{"compound": "ScCoIrAl", "space_group": "F-43m", "method": "DFT-r2SCAN", "electrons per atom (filled shells, Sc 3d)": 2.0, "band centre from the Fermi level (filled shells, Sc 3d) [eV]": -2.92, "electrons per atom (filled shells, Co 3d)": 7.9, "band centre from the Fermi level (filled shells, Co 3d) [eV]": -2.10, "electrons per atom (filled shells, Ir 5d)": 8.1, "band centre from the Fermi level (filled shells, Ir 5d) [eV]": -3.37}
{"compound": "Cs4BaP6O18", "space_group": "P31c", "method": "DFT-r2SCAN", "electrons per atom (filled shells, Cs 5p)": 6.0, "band centre from the valence band top (filled shells, Cs 5p) [eV]": -5.63, "electrons per atom (filled shells, Ba 5p)": 6.0, "band centre from the valence band top (filled shells, Ba 5p) [eV]": -9.32, "electrons per atom (filled shells, P 3p)": 1.2, "band centre from the valence band top (filled shells, P 3p) [eV]": -5.13}
{"compound": "ScAgZn14", "space_group": "Amm2", "method": "DFT-r2SCAN", "electrons per atom (filled shells, Sc 3d)": 2.5, "band centre from the Fermi level (filled shells, Sc 3d) [eV]": -1.67, "electrons per atom (filled shells, Ag 4d)": 9.8, "band centre from the Fermi level (filled shells, Ag 4d) [eV]": -5.48, "electrons per atom (filled shells, Zn 3d)": 10, "band centre from the Fermi level (filled shells, Zn 3d) [eV]": -7.77}
{"compound": "NaLuMo2O8", "space_group": "I-4", "method": "DFT-r2SCAN", "electrons per atom (filled shells, O 2p)": 4.8, "band centre from the valence band top (filled shells, O 2p) [eV]": -2.20}
{"compound": "Li2PdO2", "space_group": "Immm", "method": "DFT-r2SCAN", "electrons per atom (filled shells, Pd 4d)": 8.6, "band centre from the valence band top (filled shells, Pd 4d) [eV]": -2.23, "electrons per atom (filled shells, O 2p)": 5.2, "band centre from the valence band top (filled shells, O 2p) [eV]": -3.58}
{"compound": "Hf3Zr3PtBi2", "space_group": "P-62m", "method": "DFT-r2SCAN", "electrons per atom (filled shells, Hf 5d)": 3.0, "band centre from the Fermi level (filled shells, Hf 5d) [eV]": -2.04, "electrons per atom (filled shells, Zr 4d)": 3.2, "band centre from the Fermi level (filled shells, Zr 4d) [eV]": -1.70, "electrons per atom (filled shells, Pt 5d)": 8.7, "band centre from the Fermi level (filled shells, Pt 5d) [eV]": -4.55}
{"compound": "BiNi2Te3", "space_group": "R-3m", "method": "r2SCAN+rVV10", "electrons per atom (filled shells, Te 5s)": 1.9, "band centre from the Fermi level (filled shells, Te 5s) [eV]": -11.84, "electrons per atom (filled shells, Te 5p)": 4.2, "band centre from the Fermi level (filled shells, Te 5p) [eV]": -3.62}
{"compound": "Na2CoAuH6", "space_group": "P-3m1", "method": "DFT-r2SCAN", "electrons per atom (filled shells, Co 3d)": 8.0, "band centre from the valence band top (filled shells, Co 3d) [eV]": -1.38, "electrons per atom (filled shells, Au 5d)": 9.7, "band centre from the valence band top (filled shells, Au 5d) [eV]": -3.33, "electrons per atom (filled shells, H 1s)": 1.3, "band centre from the valence band top (filled shells, H 1s) [eV]": -3.93}
{"compound": "Sr2CuZnGa2", "space_group": "Ibam", "method": "DFT-r2SCAN", "electrons per atom (filled shells, Cu 3d)": 9.7, "band centre from the Fermi level (filled shells, Cu 3d) [eV]": -3.03, "electrons per atom (filled shells, Zn 3d)": 10, "band centre from the Fermi level (filled shells, Zn 3d) [eV]": -7.40, "electrons per atom (filled shells, Ga 4s)": 1.6, "band centre from the Fermi level (filled shells, Ga 4s) [eV]": -6.07}
{"compound": "FeNi4", "space_group": "Immm", "method": "DFT-r2SCAN", "electrons per atom (filled shells, Fe 3d)": 6.6, "band centre from the Fermi level (filled shells, Fe 3d) [eV]": -3.33, "electrons per atom (filled shells, Ni 3d)": 8.8, "band centre from the Fermi level (filled shells, Ni 3d) [eV]": -2.39}
{"compound": "MgNi6Al5", "space_group": "Immm", "method": "DFT-r2SCAN", "electrons per atom (filled shells, Ni 3d)": 9.0, "band centre from the Fermi level (filled shells, Ni 3d) [eV]": -2.27, "electrons per atom (filled shells, Al 3p)": 2.5, "band centre from the Fermi level (filled shells, Al 3p) [eV]": -4.30}
{"compound": "AgHgCdCl5", "space_group": "C2/c", "method": "r2SCAN+rVV10", "electrons per atom (filled shells, Cl 3p)": 5.6, "band centre from the valence band top (filled shells, Cl 3p) [eV]": -2.32}